Q: What does r2SCAN give for L12 Ni3Fe [Pm-3m] (+4.5% biaxial strain in the (111) plane, other dimensions held)?
A: The DOS within ~0.2 eV of E_F is 0.596 states/eV per atom, the spin polarization around the Fermi energy is -57.26 %, the largest local spin magnetic moment μ_spin is 3.285 μ_B, the E(ε) − E(0) is 61.70 meV atom⁻¹ and the half-trace of the in-plane stress tensor (compression negative) is 17.89 GPa.
As measured, unstrained Ni3Fe (Cu3Au type, Pm-3m) has an ordered moment of 2.97 μB (for Fe, ordered, neutron diffraction).

Task: estimate the r2SCAN result for Au8Ag [I4/mmm, No. 139] (uniaxially strained by +0.5% along [110]) (remark: doubtful).
Answer: DOS within ~0.2 eV of E_F 0.238 states/eV per atom

Q: What does HSE06 give for ordered Mg0.5Cd0.5Se [I-42d, No. 122]?
A: The computed E_gap is 2.55 eV.

Q: What does MACE-MPA-0 (machine-learned potential) give for Co3AgAl4 [Im-3m, No. 229]?
A: The isotropic aggregate V_P is 6.523 km/s, the S-wave velocity of the polycrystalline material is 3.577 km/s and the θ_D^el is 508.0 K.

Task: estimate the r2SCAN result for AuZrPO5 [C2/c, No. 15].
Answer: computed E_gap 2.75 eV

Q: What does r2SCAN give for CaCu3InS4 [Ama2, No. 40]?
A: The hole effective mass (harmonic mean over directions) is 0.754 m_0 and the optical transition energy (median) is 4.916 eV.

Task: estimate the PBEsol result for FeGa4 [P4/mmm, No. 123].
Answer: theoretical density 6.778 g/cm3, mean nearest-neighbor separation 2.474 Å, length of lattice vector a 5.606 Å, lattice parameter c 2.609 Å and mean Ga-site bond distance (CN = 2) 2.474 Å

Q: What does PBEsol give for BaCaSn2O6 [R32, No. 155]?
A: The volume per atom is 13.4 Å^3/atom.